Simulation summary

low-density non-crystalline InGaZnO4 (mass density 5.24 g/cm³), O atom (bonded to 2 In and 1 Ga; 2.75 Å from the defect) at interstitial H (charge -1; as H on metal; nearest metals Zn at 1.6 Å, In at 2.0 Å, Ga at 2.9 Å, Ga at 3.1 Å and In at 3.3 Å) by LAK on r2SCAN geometries (remark: such values missed their lab check; a learned potential made the glass; usually not the lowest form at this charge) -> NQCC C_Q for ¹⁷O 4.39 MHz